Simulation summary

monoclinic Ca-Y-Ir compound Ca5YIr2 in P2/c by r²SCAN → magnetic moment 0.0 μB/atom
rhombohedral thallium niobium fluoride (TlNbF6) in R-3m by r²SCAN → magnetic moment 0.0 μB/atom
orthorhombic V3OF5 in Pmn21 by r²SCAN (remark: the magnetic order is undecided) → magnetic moment 0.9 μB/atom
tetragonal barium chromium chloride (BaCrCl4) in I41md by GGA-PBE → magnetic moment 0.7 μB/atom
orthorhombic ZnVBrCl3 in Pmc21 by r2SCAN+U → magnetic moment 0.0 μB/atom
tetragonal Tl4BaSCl4 in I4/m by r²SCAN → magnetic moment 0.0 μB/atom
monoclinic vanadium tungsten oxide (V2WO8) in C2 by r2SCANh → magnetic moment 0.0 μB/atom
chalcopyrite lithium gallium telluride in I-42d by r²SCAN → magnetic moment 0.0 μB/atom